Calculated properties

SrInP in Pnma, (100) surface, 3.7 Å film by PBEsol → ionisation energy 3.65 eV
ScI3 in R-3, sheet, 3 layers by rVV10 → ionisation energy 6.21 eV
orthorhombic SrSn<sub>2</sub>Te<sub>3</sub> in #26, (110)-oriented surface, 8.0 Å film by r2SCAN → ionisation energy 4.57 eV
avogadrite (potassium fluoborate), (100)-oriented surface, 13.0 Å film by HISS → ionisation energy 10.62 eV
tetragonal VNbO<sub>4</sub> in #88, (001)-oriented surface, 7.6 Å film by HSE06 → ionisation energy 6.25 eV
monoclinic RbSiH<sub>3</sub> (silyl rubidium) in #11, (100)-oriented surface, 13.8 Å film by r2SCAN → ionisation energy 4.62 eV
tetragonal HgZnTe<sub>2</sub> in #122, (110)-oriented surface, 13.4 Å film by LDA → ionisation energy 5.15 eV
MgZn2Te3 in Cmc21, (110) surface, 12.8 Å film by PBEsol → ionisation energy 5.46 eV
monoclinic AuSbTe in #15, (110)-oriented surface, 12.6 Å film by HSE06 → ionisation energy 4.99 eV
monoclinic LiPoO<sub>2</sub>Br in #11, (001)-oriented surface, 14.4 Å film by HSE06 → ionisation energy 6.52 eV
Ga3Al2P4Sb in Imm2, (010) surface, 7.9 Å film by HSE06 → ionisation energy 5.17 eV
orthorhombic IrF<sub>4</sub> (iridium(IV) fluoride) in #43, (100)-oriented surface, 9.4 Å film by HSE06 → ionisation energy 7.57 eV